{"compound": "Sc₅Sb₃S", "space_group": "P6₃/mcm", "system": "(112̄2) face", "method": "r²SCAN", "electron work function [eV]": 3.53}
{"compound": "Sc2AgAl", "space_group": "P4/mmm", "system": "(110) surface", "method": "r²SCAN", "electron work function [eV]": 3.71}
{"compound": "Zr₃Pt₄", "space_group": "R3̄", "system": "(145̄0) face", "method": "r²SCAN", "electron work function [eV]": 4.07}
{"compound": "Zr4GaN2", "space_group": "Cmcm", "system": "(023) surface", "method": "r²SCAN", "electron work function [eV]": 3.38}